Simulation summary

r²SCAN+rVV10 predicts that cubic LuS(100) grown on cubic SrTiO3(100) has a shortest distance across of 2.33 Å and an interface dipole of -1.49 eV.
r²SCAN+rVV10 with HSE06 band edges gives In2Se3-tet on WSe2 an electron barrier from the lower sheet into the upper of -0.452 eV.
r²SCAN+rVV10 with HSE06 band edges predicts that trigonal CdAs2O6(10-10) with a cubic NbN(100) overlayer (remark: this method failed a lab check: a barrier's change between two metals on one substrate) has an electron barrier of 0.31 eV and a hole barrier of 3.91 eV.
r2SCAN meta-GGA gives interfacial gallium impurity on silicon lattice sites, PtSi(110) on Si(111) (1.3×10¹⁴ per cm²) (remark: an idealized interface; this method failed its lab check) an electron barrier of 0.46 eV and a hole barrier of 0.31 eV.
HSE06 with spin–orbit coupling gives Al0.375Ga0.625As/Ge on Ge(110) (remark: this method failed a lab check: barrier for electrons) an electron barrier from the first layer into the second of -0.258 eV.
r²SCAN+rVV10 with HSE06 band edges predicts that tetragonal ZnSnP2(110) with a cubic Ta(110) overlayer (remark: this method failed a lab check: a barrier's change between two metals on one substrate) has an electron barrier of 1.05 eV and a hole barrier of 0.67 eV.
r²SCAN+rVV10 predicts that a film of Ag(001) on Ti-terminated Ti5Si3(0001) (Mn5Si3 structure) has a work of separation of 2.63 J/m², a work of adhesion (at most twice the metal's surface energy) of 2.59 J/m², a contact angle of 0 degrees and a spacing of 1.22 Å.
r²SCAN+rVV10 with HSE06 band edges predicts that cubic Y3Al5O12(110) with a cubic HoRh(110) overlayer (remark: this method failed a lab check: a barrier's change between two metals on one substrate; 4f levels left out) has an electron barrier of 1.74 eV and a hole barrier of 4.50 eV.
r2SCAN meta-GGA gives crystalline TiZrN2 on amorphous HfO2 with 7 O/nm² between them (remark: a learned potential made the glass) a work function of the parted electrode of 4.785 eV.
r²SCAN+rVV10 predicts that a film of Cu(111) on GeO2(100) (rutile structure) (remark: this method failed a lab check: a work of adhesion's change between two substrates) has a work of separation of 0.70 J/m², a work of adhesion (at most twice the metal's surface energy) of 0.70 J/m² and a contact angle of 129 degrees.
r²SCAN+rVV10 with HSE06 band edges predicts that tetragonal CaO2(001) with a tetragonal TiAl3(112) overlayer (remark: this method failed a lab check: a barrier's change between two metals on one substrate) has an electron barrier of 1.75 eV and a hole barrier of 3.36 eV.
r²SCAN+rVV10 predicts that Fm-3m Na2Te(111) on R-3c Ga2O3(0001) has a work of separation of 1.57 J/m², a shortest distance across of 2.32 Å and an interface dipole of -2.64 eV.
HSE06 with spin–orbit coupling predicts that Si0.75Ge0.25/Ge on Si(001) has an electron barrier from the first layer into the second of 0.316 eV, a hole barrier from the first layer into the second of -0.796 eV, a calculated first layer's gap of 0.935 eV and a calculated second layer's gap of 0.455 eV.
r2SCAN meta-GGA gives crystalline Ru on amorphous Al2O3 with 2 O/nm² between them (remark: a learned potential made the glass) a work function of the parted electrode of 5.288 eV and a unrelaxed work of separation of 1.323 J/m².
r²SCAN+rVV10 predicts that Pnma YAlO3(110) on R-3c InF3(0001) has a work of separation of 1.16 J/m², a shortest distance across of 2.07 Å and an interface dipole of -1.27 eV.
r2SCAN meta-GGA predicts that the a-Zr0.8Mg0.2O1.8/GaN interface (remark: a learned potential made the glass) has an insulator density of 4.892 g/cm³ and an insulator's optical permittivity of 4.173.
r²SCAN+rVV10 predicts that tetragonal TiAlN2(001) [rock salt (100)] grown on orthorhombic SrCaSi(001) has a shortest distance across of 2.66 Å and an interface dipole of -0.36 eV.
r²SCAN+rVV10 with HSE06 band edges predicts that tetragonal Cu2CdGeSe4(103) on monoclinic AlGa3N4(010) [wurtzite (11-20)] has a valence offset (film less substrate) of 1.57 eV and a conduction offset (film less substrate) of -1.34 eV.
r²SCAN+rVV10 with HSE06 band edges gives trigonal Te(10-10) on orthorhombic Al4CO4(010) a valence offset (film less substrate) of 2.47 eV and a conduction offset (film less substrate) of -2.32 eV.
r²SCAN with HSE06 band edges predicts that a film of YSi on Si(001), with As segregated at the interface (remark: this method failed its lab check) has an electron barrier of 0.35 eV and a hole barrier of 0.77 eV.
r²SCAN+rVV10 with HSE06 band edges predicts that rhombohedral RbPrSe2(10-14) on rhombohedral AgScO2(01-12) (remark: 4f levels left out) has a valence offset (film less substrate) of 0.97 eV and a conduction offset (film less substrate) of -0.04 eV.
r²SCAN+rVV10 gives orthorhombic BiTaO4(010) grown on orthorhombic ZrO2(210) a work of separation of 1.33 J/m², a shortest distance across of 2.04 Å and an interface dipole of -1.19 eV.
r²SCAN+rVV10 predicts that I4/mcm TiSb2(112) on I4/mcm KInTe2(211) has a shortest distance across of 2.80 Å and an interface dipole of 0.72 eV.
r²SCAN+rVV10 gives P-6m2 MoP(0001) on P31c Si3N4(10-10) a shortest distance across of 1.94 Å and an interface dipole of -2.18 eV.
r²SCAN+rVV10 with HSE06 band edges predicts that tetragonal InGaAs2(112) [zincblende (110)] on tetragonal CdSnAs2(110), coincidence cell 3 (remark: not checked against measurements) has a valence offset (film less substrate) of -0.01 eV and a conduction offset (film less substrate) of 0.36 eV.
r²SCAN+rVV10 with HSE06 band edges gives cubic In2O3(100) on trigonal SiO2(01-11) a valence offset (film less substrate) of 2.57 eV and a conduction offset (film less substrate) of -2.69 eV.
r²SCAN+rVV10 with HSE06 band edges predicts that orthorhombic YScO3(001) with a cubic TaC(100) overlayer (remark: this method failed a lab check: a barrier's change between two metals on one substrate) has an electron barrier of 2.57 eV and a hole barrier of 3.73 eV.
r²SCAN+rVV10 gives cubic Mg2Si(111) grown on orthorhombic Ag3PS4(010) a work of separation of 0.82 J/m², a shortest distance across of 2.46 Å and an interface dipole of -1.46 eV.
r²SCAN+rVV10 gives tetragonal LaOF(001) grown on hexagonal WC(10-10) (remark: an idealized interface; this method failed its lab check) an inverse interface capacitance with frozen ions of 0.3 m²/F and an added equivalent oxide thickness with frozen ions of 0.1 Å.
r2SCAN meta-GGA predicts that Cr on amorphous ZrO2 (remark: a learned potential made the glass; this method failed a lab check: effective work function on HfO₂) has an effective work function of 4.080 eV.
r²SCAN+rVV10 predicts that cubic YB6(111) grown on orthorhombic SrZnO2(001) has a shortest distance across of 1.53 Å and an interface dipole of 1.38 eV.
r2SCAN meta-GGA predicts that a-SiO2/largely crystalline HfO2 with a layer of (Ce,V)Ox, Ce:V = 75:25 (remark: a learned potential made the glass) has a threshold shift of -0.461 V, an added thickness of 3.149 Å and an energy per cation from its crystalline oxide of 0.378 eV.